{"formula": "AlGaB₂P₄(010)", "sg": "Cm, no. 8", "case": "7.0 Å thick layer", "xc": "HSE06", "ionization potential [eV]": 5.94}
{"formula": "GaPtBa₂(11-20)", "sg": "R3m, no. 160", "case": "6.7 Å thick layer", "xc": "rev-vdW-DF2", "calculated band gap [eV]": 0.00}